Calculated properties

- monoclinic ZrO2 (space group P21/c), Cl on O's site, on the O site with 3 Zr neighbours at a mean 2.09 Å, net spin 0 μB at charge +1 and 1 μB at charge 0: HSE06 (remark: such energies were too low in their lab check) vertical photoionization energy (electron release from charge 0) 1.28 eV
- bixbyite In2O3 (space group Ia-3), Re on In's site, on the In site with 6 O neighbours at a mean 2.18 Å, net spin 2 μB at charge +2 and 3 μB at charge +1, in a metastable form at charge +2: r2SCAN (remark: such energies were too low in their lab check) vertical photoionization energy (electron release from charge +1) 1.21 eV
- hexagonal lanthanum oxide, substitutional C impurity at the La site (CLa), net spin moment: 0 μB for charge +1, 1 μB for charge 0: HSE06 (remark: one charge is never the lowest (negative U); such energies were too low in their lab check) vertical photoionization energy (electron release from charge 0) 1.61 eV
- rutile GeO2 (space group P42/mnm), Ta on Ge's site, net spin 0 μB at charge +1 and 1 μB at charge 0: r2SCAN (remark: one charge would lose its carrier to a band; such energies were too low in their lab check) vertical photoionization energy (electron release from charge 0) 0.43 eV, vertical emission energy if radiative (hole capture at charge 0) 2.07 eV
- rutile titanium dioxide (space group P42/mnm), substitutional Mn impurity at the Ti site (MnTi), net spin moment: 4 μB for charge +1, 3 μB for charge 0: HISS (remark: the same atoms are lower as another defect; depends on the cell's size; the host also self-traps holes; such values missed their lab check) vertical photoionization energy (hole release from charge +1) 2.16 eV
- monoclinic hafnium oxide (space group P21/c), substitutional Ti impurity at the Hf site next to a missing O atom (TiHf–VO), on O bonded to 4 Hf at 2.20 Å on average, magnetization 1 μB per cell at charge -1 and 2 μB per cell at charge -2: HISS (remark: such values missed their lab check) vertical photoionization energy (electron release from charge -2) 1.70 eV
- MgO (magnesium oxide) (space group Fm-3m), substitutional Pd impurity at the Mg site (PdMg), net spin moment: 1 μB for charge -1, 0 μB for charge -2: HSE06 (remark: such energies were too low in their lab check) vertical photoionization energy (electron release from charge -2) 2.18 eV, vertical emission energy if radiative (hole capture at charge -2) 4.36 eV
- CaF2 (space group Fm-3m), La on Ca's site, net spin 1 μB at charge 0 and 0 μB at charge -1, in a metastable form at charge -1: DD-r2SCAN (remark: a lower electronic state was found; such values missed their lab check) vertical photoionization energy (electron release from charge -1) 2.18 eV, vertical emission energy if radiative (hole capture at charge -1) 10.58 eV
- HfZrO4 (space group Pc), Mg on Hf's site next to interstitial H, net spin 1 μB at charge -2 and 0 μB at charge -3: HSE06 (remark: one charge is never the lowest (negative U); the pair isn't bound at some charges; such energies were too low in their lab check) vertical photoionization energy (electron release from charge -3) 4.68 eV
- alpha-quartz silica, substitutional C impurity at the Si site next to a missing O atom (CSi–VO), spin-polarized, total moment 0 μB at charge state -2 and 1 μB at charge state -3, not the lowest-energy structure but a metastable one at charge state -2: r2SCAN (remark: it has rearranged away from the named sites; an unsure charge correction; such energies were too low in their lab check) vertical photoionization energy (electron release from charge -3) 2.47 eV, vertical emission energy if radiative (hole capture at charge -3) 4.14 eV
- wurtzite aluminum nitride (space group P63mc), substitutional Si impurity at the Al site next to a missing N atom (SiAl–VN), spin-polarized, total moment 1 μB at charge state -1 and 0 μB at charge state -2, not the lowest-energy structure but a metastable one at charge state -2: DD-r2SCAN (remark: one charge is never the lowest (negative U); a lower electronic state was found; such values missed their lab check) vertical photoionization energy (electron release from charge -2) 1.40 eV, vertical emission energy if radiative (hole capture at charge -2) 5.25 eV
- diamond cubic silicon, substitutional Sn impurity next to a N interstitial defect (Sn_Si–N_i), spin-polarized, total moment 1 μB at charge state 0 and 0 μB at charge state -1, not the lowest-energy structure but a metastable one at charge state 0: r2SCAN (remark: such energies were too low in their lab check) vertical photoionization energy (electron release from charge -1) 0.19 eV, vertical emission energy if radiative (hole capture at charge -1) 0.58 eV
- wurtzite gallium nitride (space group P63mc), substitutional As impurity at the N site next to a substitutional F impurity at the N site (AsN–FN), spin-polarized, total moment 0 μB at charge state +2 and 1 μB at charge state +1, not the lowest-energy structure but a metastable one at charge state +2: DD-r2SCAN (remark: one charge is never the lowest (negative U); such values missed their lab check) vertical photoionization energy (electron release from charge +1) 2.53 eV, vertical emission energy if radiative (hole capture at charge +1) 1.16 eV
- β-Si3N4 (space group P63/m), C on Si's site next to Ti on Si's site, net spin 1 μB at charge -1 and 0 μB at charge -2, in a metastable form at charge -2: r2SCAN (remark: it has rearranged away from the named sites; a lower electronic state was found; such energies were too low in their lab check) vertical photoionization energy (electron release from charge -2) 2.90 eV, vertical emission energy if radiative (hole capture at charge -2) 2.09 eV